DFT (r2SCAN) run on thorium iron phosphide ThFe5P3 [Pnma] finished: magnetisation = 1.12 T, spin polarisation at Fermi level = -36 %
DFT (r2SCAN) run on Ba2RhPt4Sb3 [P-4m2] finished: magnetisation = 0.067 T, spin polarisation at Fermi level = -6 %
DFT (r2SCAN) run on Na6SbF12 [R-3] finished: magnetisation = 0.043 T, spin polarisation at Fermi level = -100 %
DFT (r2SCAN) run on intermetallic Mg16FeAl12 [R3m] finished: magnetisation = 0.053 T, spin polarisation at Fermi level = -7 %
r2SCAN+rVV10 run on platinum(IV) sulfate [P21/c] finished: magnetisation = 0.081 T
DFT (r2SCAN) run on intermetallic Sc3FeGa5 [Amm2] finished: magnetisation = 0.13 T, spin polarisation at Fermi level = -61 %
r2SCAN+rVV10 run on europium gallium phosphide Eu3GaP3 [Cmce] finished: magnetisation = 1.44 T, spin polarisation at Fermi level = 88 %
DFT (r2SCAN) run on potassium barium ruthenium oxide KBaRu2O8 [C2/m] finished: magnetisation = 0.16 T, spin polarisation at Fermi level = 100 %
DFT (r2SCAN) run on YMgNi17 [R3m] finished: magnetisation = 0.49 T, spin polarisation at Fermi level = -67 %
DFT (r2SCAN) run on intermetallic RhPd6Ag [C2/m] finished: magnetisation = 0.34 T, spin polarisation at Fermi level = -72 %
r2SCAN+U+rVV10 run on Rb2MnBr3Cl [Ama2] finished: magnetisation = 0.24 T
DFT (r2SCAN) run on silver chromium sulfide AgCr2S4 [Fd-3m] finished: magnetisation = 0.46 T, spin polarisation at Fermi level = 61 %